Simulation summary

Sc2PdSn (space group P21/m)
functional: r2SCAN meta-GGA
interband contribution to ε2 at 0.5 eV: 36
interband contribution to ε2 at 0.75 eV: 44
interband contribution to ε2 at 1 eV: 51
interband contribution to ε2 at 1.25 eV: 30
interband contribution to ε2 at 1.5 eV: 24
interband contribution to ε2 at 2 eV: 17

Ra3Al2Ge2 (space group Immm)
functional: r2SCAN meta-GGA
interband contribution to ε2 at 0.5 eV: 5.0
interband contribution to ε2 at 0.75 eV: 6.8
interband contribution to ε2 at 1 eV: 13
interband contribution to ε2 at 1.25 eV: 12
interband contribution to ε2 at 1.5 eV: 13
interband contribution to ε2 at 2 eV: 15

Y6ZnGa2 (space group Immm)
functional: r2SCAN meta-GGA
interband contribution to ε2 at 0.5 eV: 43
interband contribution to ε2 at 0.75 eV: 47
interband contribution to ε2 at 1 eV: 35
interband contribution to ε2 at 1.25 eV: 29
interband contribution to ε2 at 1.5 eV: 23
interband contribution to ε2 at 2 eV: 16

Sr2GaSi (space group Amm2)
functional: r2SCAN meta-GGA
interband contribution to ε2 at 3 eV: 12
interband contribution to ε2 at 5 eV: 5.9

Ca5LaGa6 (space group Cmmm)
functional: r2SCAN meta-GGA
interband contribution to ε2 at 0.5 eV: 58
interband contribution to ε2 at 0.75 eV: 33
interband contribution to ε2 at 1 eV: 23
interband contribution to ε2 at 1.25 eV: 20
interband contribution to ε2 at 1.5 eV: 21
interband contribution to ε2 at 2 eV: 15

Zr2RhAu (space group Amm2)
functional: r2SCAN meta-GGA
interband contribution to ε2 at 3 eV: 15
interband contribution to ε2 at 5 eV: 8.7

TmTe2 (space group P4/nmm)
functional: r2SCAN+rVV10
interband contribution to ε2 at 0.5 eV: 4.6
interband contribution to ε2 at 0.75 eV: 1.5
interband contribution to ε2 at 1 eV: 1.1
interband contribution to ε2 at 1.25 eV: 1.8
interband contribution to ε2 at 1.5 eV: 2.6
interband contribution to ε2 at 2 eV: 3.8

CaAg3In3 (space group Pmmn)
functional: r2SCAN meta-GGA
interband contribution to ε2 at 0.5 eV: 120
interband contribution to ε2 at 0.75 eV: 78
interband contribution to ε2 at 1 eV: 51
interband contribution to ε2 at 1.25 eV: 35
interband contribution to ε2 at 1.5 eV: 25
interband contribution to ε2 at 2 eV: 15

PtAgAu2 (space group Cm)
functional: r2SCAN meta-GGA
interband contribution to ε2 at 0.5 eV: 60
interband contribution to ε2 at 0.75 eV: 23
interband contribution to ε2 at 1 eV: 20
interband contribution to ε2 at 1.25 eV: 22
interband contribution to ε2 at 1.5 eV: 19
interband contribution to ε2 at 2 eV: 14

BaMg4Al (space group Pmma)
functional: r2SCAN meta-GGA
interband contribution to ε2 at 3 eV: 8.3
interband contribution to ε2 at 5 eV: 1.9

Ca3In12Sn (space group P4/mmm)
functional: r2SCAN meta-GGA
interband contribution to ε2 at 0.5 eV: 191
interband contribution to ε2 at 0.75 eV: 121
interband contribution to ε2 at 1 eV: 80
interband contribution to ε2 at 1.25 eV: 51
interband contribution to ε2 at 1.5 eV: 33
interband contribution to ε2 at 2 eV: 14

AgAu6Ga (space group Amm2)
functional: r2SCAN meta-GGA
interband contribution to ε2 at 0.5 eV: 93
interband contribution to ε2 at 0.75 eV: 68
interband contribution to ε2 at 1 eV: 54
interband contribution to ε2 at 1.25 eV: 27
interband contribution to ε2 at 1.5 eV: 15
interband contribution to ε2 at 2 eV: 8.2

BaCaZn2Ga2 (space group P-3m1)
functional: r2SCAN meta-GGA
interband contribution to ε2 at 3 eV: 11
interband contribution to ε2 at 5 eV: 4.9

La5Ni6 (space group Cmmm)
functional: r2SCAN meta-GGA
interband contribution to ε2 at 3 eV: 14
interband contribution to ε2 at 5 eV: 5.6

Sr2Pd3Ge5 (space group Ibam)
functional: r2SCAN meta-GGA
interband contribution to ε2 at 0.5 eV: 94
interband contribution to ε2 at 0.75 eV: 60
interband contribution to ε2 at 1 eV: 37
interband contribution to ε2 at 1.25 eV: 25
interband contribution to ε2 at 1.5 eV: 19
interband contribution to ε2 at 2 eV: 13

Pd4Pt5Zn (space group P4/mmm)
functional: r2SCAN meta-GGA
interband contribution to ε2 at 0.5 eV: 115
interband contribution to ε2 at 0.75 eV: 64
interband contribution to ε2 at 1 eV: 47
interband contribution to ε2 at 1.25 eV: 36
interband contribution to ε2 at 1.5 eV: 29
interband contribution to ε2 at 2 eV: 20

Ni2F5 (space group C2/m)
functional: r2SCAN+U
interband contribution to ε2 at 0.5 eV: 0.03
interband contribution to ε2 at 0.75 eV: 7.3
interband contribution to ε2 at 1 eV: 8.7
interband contribution to ε2 at 1.25 eV: 6.1
interband contribution to ε2 at 1.5 eV: 3.4
interband contribution to ε2 at 2 eV: 2.6

Sc3PdN (space group Pm-3m)
functional: r2SCAN meta-GGA
interband contribution to ε2 at 0.5 eV: 63
interband contribution to ε2 at 0.75 eV: 23
interband contribution to ε2 at 1 eV: 12
interband contribution to ε2 at 1.25 eV: 10
interband contribution to ε2 at 1.5 eV: 8.4
interband contribution to ε2 at 2 eV: 12

SrPd2InGa (space group P4/nmm)
functional: r2SCAN meta-GGA
interband contribution to ε2 at 0.5 eV: 87
interband contribution to ε2 at 0.75 eV: 53
interband contribution to ε2 at 1 eV: 31
interband contribution to ε2 at 1.25 eV: 23
interband contribution to ε2 at 1.5 eV: 19
interband contribution to ε2 at 2 eV: 8.9

Zr5Pb3Ge (space group P6_3/mcm)
functional: r2SCAN meta-GGA
interband contribution to ε2 at 3 eV: 17
interband contribution to ε2 at 5 eV: 13

La3NiGa3Sn2 (space group P-62m)
functional: r2SCAN meta-GGA
interband contribution to ε2 at 0.5 eV: 24
interband contribution to ε2 at 0.75 eV: 32
interband contribution to ε2 at 1 eV: 23
interband contribution to ε2 at 1.25 eV: 27
interband contribution to ε2 at 1.5 eV: 31
interband contribution to ε2 at 2 eV: 25

La3Ni3Cu (space group Cmcm)
functional: r2SCAN meta-GGA
interband contribution to ε2 at 0.5 eV: 72
interband contribution to ε2 at 0.75 eV: 54
interband contribution to ε2 at 1 eV: 45
interband contribution to ε2 at 1.25 eV: 35
interband contribution to ε2 at 1.5 eV: 29
interband contribution to ε2 at 2 eV: 23

Y2Pt (space group Pnma)
functional: r2SCAN meta-GGA
interband contribution to ε2 at 3 eV: 6.9
interband contribution to ε2 at 5 eV: 10

Ta2VMo (space group P4/mmm)
functional: r2SCAN meta-GGA
interband contribution to ε2 at 0.5 eV: 80
interband contribution to ε2 at 0.75 eV: 63
interband contribution to ε2 at 1 eV: 71
interband contribution to ε2 at 1.25 eV: 39
interband contribution to ε2 at 1.5 eV: 24
interband contribution to ε2 at 2 eV: 18